First-principles data

- a-Al2O3 (7.2 F/nm²), surface Al atom (bonded to 6 O; 5.5 Å below the adsorbate-free surface's top heavy atom) beside reacted XeF2 (split into Xe (with no bond to the surface) and 2 × F (on Al)), coverage 0.90 per nm²: HSE06 ΔSCF on r2SCAN+rVV10 geometries (remark: its lab check passed, but had no case like this; one small patch, and a learned potential made the glass; the surface is metastable, as it has a lower form; its calibration, in a metal, may not carry over; other products may be lower) core-level Al 2p3/2 binding energy (from the vacuum level of the adsorbate-free surface, calibrated to one measured line) 80.89 eV
- clean AlN(10-10), surface Al atom (bonded to 3 N, and to N of the adsorbate; level with the adsorbate-free surface's top heavy atom; one of 2 alike) beside reacted SiH(NMe2)3 (split into C4H13N2Si (on Al and N) and C2H6N (on Al)), coverage 1.08 per nm²: HSE06 ΔSCF on r2SCAN+rVV10 geometries (remark: its lab check passed, but had no case like this; its calibration, in a metal, may not carry over; other products may be lower) core-level Al 2p3/2 binding energy (from the vacuum level of the adsorbate-free surface, calibrated to one measured line) 77.54 eV
- bare RuAl(110), surface Al atom (bonded to 6 Ru and 3 Al, and to 2 C of the adsorbate; 0.3 Å below the adsorbate-free surface's top heavy atom) beside reacted HfCp(NMe2)3 (split into C11H22HfN3 (on Al and Ru) and H (on Ru)), coverage 1.00 per nm²: r2SCAN ΔSCF on r2SCAN+rVV10 geometries (remark: its lab check passed, but had no case like this; its calibration, in a metal, may not carry over; other products may be lower) core-level Al 2p3/2 binding energy (from the Fermi level, calibrated to one measured line) 71.94 eV
- clean NiAl(110), surface Al atom (bonded to 6 Ni and 4 Al, and to F of the adsorbate; 0.1 Å above the adsorbate-free surface's top heavy atom) beside reacted WF6 (split into F5W (on Al and Ni) and F (on Al)), coverage 1.08 per nm²: RPBE ΔSCF on r2SCAN+rVV10 geometries (remark: its lab check passed, but had no case like this; its calibration, in a metal, may not carry over; other products may be lower) core-level Al 2p3/2 binding energy (from the Fermi level, calibrated to one measured line) 72.88 eV
- bare Al(111) slab, surface Al atom (bonded to 6 Al, and to N of the adsorbate; 0.6 Å above the adsorbate-free surface's top heavy atom; one of 2 alike) beside intact adsorbed Hf(NMe2)4, coverage 0.91 per nm²: r2SCAN ΔSCF on r2SCAN+rVV10 geometries (remark: its lab check passed, but had no case like this) core-level Al 2p3/2 binding energy (from the Fermi level, calibrated to one measured line) 72.95 eV, core-level Al 2p3/2 binding-energy shift (relative to the substrate's own line) 0.30 eV, initial-state part of the Al 2p3/2 shift (relative to the substrate's own line) 0.25 eV, final-state (screening) part of the Al 2p3/2 shift (relative to the substrate's own line) 0.05 eV